First-principles data

According to r²SCAN on PBEsol geometries, randomly distributed Sn_Al substitutional defects in Al in Fm-3m (25.0 per 100 lattice sites) (remark: the lattice partly rebuilt itself on relaxing; a cell changed shape, which a film might not allow) has a rough share of the projected density of states at the Fermi level (on Al) of 46 % and a rough share of the projected density of states at the Fermi level (on Sn) of 54 %.
At the PBEsol ΔSCF on r²SCAN geometries level, an O atom (bonded to 1 Si at 1.70 Å, 2 Hf at 2.19 to 2.28 Å and 1 Zr at 2.33 Å; bonded to the added Si; 4.4 Å into the orthorhombic Hf0.5Zr0.5O2 from the electrode's outer plane that the polarization points towards) at Si on Zr's site (3.5 Å into the orthorhombic Hf0.5Zr0.5O2 from the electrode's outer plane that the polarization points towards) in a stack of orthorhombic Hf0.5Zr0.5O2 MIM structure (W(001) electrodes, O excess of 6.0 atoms/nm²) (remark: atoms' shifts narrowly missed their lab check; one small model of the interface; the stack has a lower, rebuilt form; atoms move off their sites) shows a core-level O 1s binding-energy shift (relative to the same atom without the defect) of 1.64 eV, an initial-state part of the O 1s shift (relative to the same atom without the defect) of 1.18 eV and a final-state (screening) part of the O 1s shift (relative to the same atom without the defect) of 0.46 eV.
According to DFT (PBEsol), a zinc adatom on magnesium (0001) (remark: the same calculation in r2SCAN+rVV10 missed its lab check on barriers) has a hopping diffusion barrier in the easiest direction of 0.035 eV and a barrier for exchange with a surface atom of 0.504 eV.
At the r²SCAN with HSE06 band edges level, a Rh dopant on a Zn site in MgSe8Zn7 in F-43m (an ordered alloy, on the 4b site with 4 Se neighbours at a mean 2.47 Å) shows a lowest stable charge of -1 e.
At the RPBE ΔSCF on r²SCAN+rVV10 geometries level, a Ti atom (bonded to 4 F, and to O of the surface) of intact adsorbed TiF4 on Ru(0001) with a quarter monolayer of atomic oxygen adsorbed at hcp hollows in a (2×2) arrangement (coverage 0.99 per nm²) (remark: its lab check passed, but had no case like this; its calibration, in a metal, may not carry over; a bond of the surface opens; less sure for a transition metal in a compound) shows a core-level Ti 2p3/2 binding energy (from the Fermi level, calibrated to one measured line) of 456.44 eV.
At the r²SCAN ΔSCF on r²SCAN+rVV10 geometries level, a Cl atom (bonded to 2 Zn of the surface) of reacted HCl (split into Cl (on Zn) and H (on O)) on fluorinated wurtzite ZnO(10-10), with 11.9 F per nm² (coverage 0.75 per nm²) (remark: its lab check passed, but had no case like this; the surface is metastable, as it has a lower form; other products may be lower) shows a core-level Cl 2p3/2 binding energy (from the vacuum level of the adsorbate-free surface, calibrated to one measured line) of 205.72 eV.
At the HSE06 on r²SCAN geometries level, a hydroxyl's H at an O vacancy holding two H (charge +2) in amorphous Ga-Zn oxide (Ga:Zn = 1:1) (remark: such values missed their lab check, which had only other elements; a learned potential made the glass; some sites include a lasting rearrangement of the glass) shows a size of the quadrupole coupling C_Q of ²H (mean over 8 sites) of 0.270 MHz, a size of the quadrupole coupling C_Q of ²H (lowest of 8 sites) of 0.243 MHz, a size of the quadrupole coupling C_Q of ²H (highest of 8 sites) of 0.302 MHz, a scatter (1σ) of the size of the quadrupole coupling C_Q of ²H (over 8 sites) of 0.018 MHz, a size of the quadrupole coupling C_Q of ²H (mean over the 3 sites where its O is bonded to 2 Ga) of 0.275 MHz and a size of the quadrupole coupling C_Q of ²H (mean over the 3 sites where its O is bonded to 3 Zn) of 0.256 MHz.
According to PBEsol on HSE06 geometries, a Zn dopant on a Ga site paired with a Zr dopant on a Ga site in beta-Ga2O3 (charge +1, spin 1/2, on the Ga site with 4 O at a mean 1.84 Å and the Ga site with 6 O at a mean 2.00 Å, about C1 symmetry, nucleus: Zn with 4 O at 1.90 to 1.98 Å, part of the defect, 1.98 Å from the atom with the most spin) has a quadrupole coupling eQVzz/h of ⁶⁷Zn of 18.6 MHz and a net spin on the atom (in its Voronoi cell) of 0.013 electrons.
At the PBEsol on HSE06 geometries level, vanadium (V, which isn't a vacancy) on Mg's site in MgO in Fm-3m (charge +2, spin 1/2, about D4h symmetry, nucleus: O with 1 V at 1.90 Å and 5 Mg at 2.16 to 2.37 Å, 1.9 Å from the atom with the most spin, mean of 2 alike) shows an isotropic ¹⁷O hyperfine coupling a of 1.57 MHz, an axial ¹⁷O hyperfine coupling b (A∥ = a + 2b) of -0.74 MHz, a quadrupole coupling eQVzz/h of ¹⁷O of -0.77 MHz and a net spin on the atom (in its Voronoi cell) of -0.021 electrons.
At the ωB97X-D3(BJ) level, gaseous NbCl5(NMe3) (name: pentachloro(trimethylamine)niobium) shows a shortest Nb-Cl distance (center to ligand) of 2.253 Å, a longest Nb-Cl distance (center to ligand) of 2.314 Å, a Nb-N distance of 2.491 Å, a smallest Cl-Nb-Cl angle of 88 degrees, a largest Cl-Nb-Cl angle of 170 degrees and a smallest Cl-Nb-N angle of 81 degrees.
According to optB88-vdW//rev-vdW-DF2, dissociation of adsorbed Al(C2H5)3F into Al(C2H5)3* and F* on Al-terminated ZrAl3(110) (D0₂₃ structure) (remark: this method puts whole depositions too far uphill) has a reaction energy (each species adsorbed separately) of 0.15 eV.
According to HSE06 ΔSCF on r²SCAN geometries, a Ga dopant on an Al site paired with a Zr dopant on an Al site in sapphire (Al2O3) (charge +1, atom: Zr with 6 O at 1.99 to 2.14 Å, part of the defect) (remark: such values missed their lab check, which had only other elements) has a core-level Zr 3d binding-energy shift (relative to Zr on Al's site at charge +1) of -0.03 eV.
According to HSE06 on r²SCAN geometries, an O atom (neighbours Zn at 1.87 Å (which has 3 O), Zn at 1.95 Å (3 O), Zn at 1.98 Å (4 O); 3.16 Å from the defect) at an O vacancy with one H 2.0 Å away (charge 0; as H on metal; the missing O was bonded to 4 Zn; the metals nearest to the vacant site are Zn at 1.9 Å, Zn at 1.9 Å, Zn at 2.3 Å, Zn at 2.4 Å and Zn at 3.4 Å) in amorphous In-Zn-O with In:Zn = 1:5 (remark: not checked against measurements; a learned potential made the glass; it may ionize in a larger cell; this form is never the stable one in HSE06) has an isotropic ¹⁷O hyperfine coupling of -72.3 MHz, a principal ¹⁷O hyperfine value (smallest in size) of -60.1 MHz, a principal ¹⁷O hyperfine value (middle in size) of -61.2 MHz and a principal ¹⁷O hyperfine value (largest in size) of -95.5 MHz.
At the RPBE//rev-vdW-DF2 level, the reaction CH3CH(CH3)OH* → CH3C(CH3)OH* + H* on Ir(111) precovered with 1.9 (Cp) per nm² (1.61 nm² cell) (remark: the layer has a lower arrangement that the search missed; the reactant is unbound in this method, so this means little) shows an activation barrier from the adsorbed reactant of 1.02 eV.
According to DD-PBE0 on HSE06 geometries, a Sn dopant on a Ge site paired with H at an interstitial site in zinc-blende GeSi in F-43m (an ordered alloy, charge 0, spin 1/2, about C3v symmetry, nucleus: Sn with 4 Si at 2.55 to 2.85 Å, part of the defect and with the most spin) (remark: this charge is never the stable one; sensitive to the k-mesh; rough, as it's sensitive to the k-mesh; the isotropic part lacks core polarization) has an isotropic ¹¹⁹Sn hyperfine coupling a of -1065 MHz and an axial ¹¹⁹Sn hyperfine coupling b (A∥ = a + 2b) of -191 MHz.
According to rev-vdW-DF2//r²SCAN+rVV10, the reaction HBr(g) → Br(surface) + 1/2 H2(g) on initially bare ZrN(100), after adsorbing 1.2 Br per nm² (0.84 nm² cell) (remark: not checked against measurements) has a mean reaction energy (from zero up to this coverage) of -2.40 eV.
At the PBEsol on HSE06 geometries level, an Al dopant on a Ga site paired with a Be dopant on a Ga site in wurtzite GaN (charge 0, spin 1/2, about Cs symmetry, nucleus: Ga with 4 N at 1.94 to 1.95 Å, 4.36 Å from the atom with the most spin, mean of 2 alike) shows a quadrupole coupling eQVzz/h of ⁶⁹Ga of 2.24 MHz and a net spin on the atom (in its Voronoi cell) of 0.001 electrons.
According to CCSD(T)//ωB97X-D3(BJ), the gas-phase DEA reaction SF5Br + e⁻ → SF5⁻ + Br (remark: not checked against measurements) has a thermochemical threshold energy at 0 K of -2.10 eV.
At the rev-vdW-DF2 level, the band of the symmetric N-H stretch of NH2 bonded to N and Ru (one mode per cell) at the reacting site after the step O-Ru(EtCp)* + N2H4 → O-Ru(NHNH2)* + EtCpH (earlier: Ru(EtCp)(dmpd) binds at O-H and loses dmpd as Hdmpd; dmpd = 2,4-dimethylpentadienyl) on Q³ α-cristobalite SiO2(101) surface (4.9 SiOH nm⁻²) (1.6 nm² cell) (remark: the product may have lower forms) shows a mean length of the stretching bonds of 1.028 Å.
According to r²SCAN with half a core hole, an O atom (neighbours Ga at 1.83 Å (which has 4 O), Ga at 1.87 Å (4 O), Ga at 1.89 Å (4 O)) in amorphous In-Ga oxide (In:Ga = 1:5) (defect-free, quenched sample 4, 1 eV broadening, energy scale calibrated to ZnO's measured peak) (remark: not checked against measurements; a learned potential made the glass) has a peak cross-section of the O K-edge absorption (1st of 3 peaks) of 1.35 Mb, a peak cross-section of the O K-edge absorption (2nd of 3 peaks) of 0.94 Mb and a peak cross-section of the O K-edge absorption (3rd of 3 peaks) of 0.53 Mb.
According to rev-vdW-DF2//r²SCAN+rVV10, the etch step (*Si)3CF + F(g) → (*Si)2CF2 + *Si• (F• breaking the C-Si back bond, from the C side) on 4H-SiC(000-1), with one F on each top C atom (0.98 nm² cell) (remark: not checked against measurements; a ligand bridges two atoms, which the equation doesn't show; on the hexagonally stacked one of this polytype's two terraces) has a reaction energy (from the separated reactants to the product) of -0.49 eV.
At the LC-ωPBE level, a threefold-coordinated Si atom (two Si neighbors, one O neighbor, one dangling bond) near the substrate interface in Si(001)/SiO2/HfO2 model 2 (0.5 Å into the Si from interface 1, the upper (001) face of Si against SiO2, total charge 0, reaction: Si• + H2 → Si-H + H) (remark: one path at one site in one model; the same calculation in HSE06 missed its lab check) shows a reaction energy from separated reactants to separated products of 0.78 eV.
At the RPBE//r²SCAN+rVV10 level, the reaction 1/2 N2(g) → N(surface) on clean Rh(100) surface after uptake of 3.5 N atoms/nm² (1.15 nm² cell) (remark: r2SCAN+rVV10 missed its lab check) shows a mean reaction energy (from zero up to this coverage) of -0.13 eV and a mean reaction energy (from 0.9 per nm² up to this coverage) of -0.13 eV.
According to PBEsol ΔSCF on r²SCAN+rVV10 geometries, a C atom (bonded to 3 H and Si; one of 3 alike) of intact adsorbed SiMe3Cl on bare (100)-oriented copper surface (coverage 0.99 per nm²) (remark: its lab check passed, but had no case like this; the hole is probably overscreened in this small cell) has a core-level C 1s binding energy (from the Fermi level, calibrated to one measured line) of 284.49 eV.